DFT results

hydrogenated amorphous SiCN with 21 atomic percent hydrogen (simulated as Si$_{46}$N$_{32}$C$_{26}$H$_{28}$), reaction Si-N + H2 → Si-H + H-N of one molecule with one Si-N bond, one representative bond, length 1.74 Å, reacting Si center with 2 N and 2 C neighbors, departing N with 3 Si at 90° and 129° relative to the bond / r2SCAN+rVV10 (remark: this method missed its lab check on reaction energies; the glass is a bond-switching model; other bonds change too; this glass's gap and easiest reactions may be those of defects; the attacked bond doesn't fully break) / free energy of reaction (each gas at 1 bar, 25 °C) 2.21 eV / free energy of reaction (each gas at 1 bar, 400 °C) 2.73 eV / free energy of reaction (each gas at 1 bar, 900 °C) 3.44 eV